Calculated properties

| compound | case | functional | d_avg of the bonds involved in the stretching mode [angstrom] | Cartesian harmonic force constant k coupling the two atoms along their bond [eV/Å²] | H···O hydrogen-bond length [angstrom] |
|---|---|---|---|---|---|
| alpha-cristobalite SiO2 (101) surface carrying 4.9 × 10¹⁴ single silanols/cm² | band of the O-H stretch of weakly hydrogen-bonded OH bonded to Si (the lower in wavenumber of 2 such; one mode per cell) at the reacting site before the step O-SiMe3* + ZrCl4 → O-ZrCl3* + SiMe3Cl (earlier: SiMe3(NMe2) binds at O-H and loses NMe2 as HNMe2), slab model with a cell area of 1.6 nm² | r2SCAN+rVV10 | 0.968 | 47.1 | 2.34 |